Calculated properties

Compound  Case  Theory  Remark  Result
Si  complex formed by fluorine at an interstitial site and oxygen at an interstitial site, charge +1, C1 but nearly Cs symmetry, local vibrational mode: the highest of 3, an asymmetric Si-O-Si stretch  PBEsol at r2SCAN's lattice  -  harmonic vibrational frequency (64-site supercell, single k-point) 961 cm^-1
α-cristobalite SiO2(101) with 4.9 single silanols per nm²  band of the torsion of OH bonded to Hf (one mode per cell) at the reacting site before the step Hf-O-H* + HfCl4 → Hf-O-HfCl3* + HCl (earlier: HfCl4 binds at O-H and loses Cl as HCl, then H2O replaces the grafted group's Cl with OH, releasing HCl (three times)), 1.6 nm² cell  r2SCAN+rVV10  such values missed their lab check in r2SCAN+rVV10; less sure, as it couples to atoms that were held  harmonic frequency ω 429 cm^-1; harmonic band position after H → D exchange 327 cm^-1